Calculations on the reaction Zn(py)* + pyridine(g) → Zn(py)2* (py = pyridine) at a top Zn atom (originally bonded to 5 F) on (110) facet of ZnF2 (1.65 nm² surface cell) with r²SCAN+rVV10 (remark: not checked against measurements; a state may be metastable) yield a reaction energy of ligand uptake of -0.59 eV.
Calculations on C on O's site next to N on O's site in monoclinic HfO2 [P21/c] (charge 0, spin 1/2, on the O site with 4 Hf at a mean 2.20 Å and the O site with 3 Hf at a mean 2.08 Å, about C1 symmetry, nucleus: Hf with 5 O at 2.02 to 2.40 Å, 1 N at 2.09 Å and 1 C at 2.17 Å, 2.17 Å from the atom with the most spin) with r²SCAN on HSE06 geometries (remark: this charge is never the stable one) yield a spin density integrated over the atom's Voronoi cell of 0.005 electrons.
With r²SCAN ΔSCF on r²SCAN+rVV10 geometries, we obtain for an O atom (in C9H17N2O3Zr; bonded to H and O; accepting an H bond from O, donating an H bond to O) of the adsorbed product of the step O-Zr(C5H5)(NMe2)2* + O3 → O-Zr(C5H5)(NMe2)(NMeCH2-OOOH)* (earlier: ZrCp(NMe2)3 binds at O-H and loses NMe2 as HNMe2) on α-cristobalite SiO2(101) with 4.9 single silanols per nm² (coverage 0.61 per nm²) (remark: not checked against measurements; the product may have lower forms) an initial-state contribution to the O 1s core-level shift relative to O bonded to O in gas-phase O3 of -1.12 eV.
With LAK + Landauer transport, we obtain for the C54 TiSi2(001) / one sheet of graphene / C54 TiSi2(001) junction (listed from the bottom up, matched at 1:4:1 surface cells, strained by up to 1.8%, each crystal's close-packed rows turned from the last one's by 29° then 29°, with a the shortest axis and c the longest, taking the sheet's zigzag rows) (remark: the same calculation in r2SCAN missed its lab check on sharp joins of pure metals; an idealized interface) an areal resistance of 8.47 fΩ m², a 1 − T̄ (T̄ = mean electron transmission probability) of 81.5 % and a Landauer conductance per unit area of 0.09632 ×10¹⁵ S/m².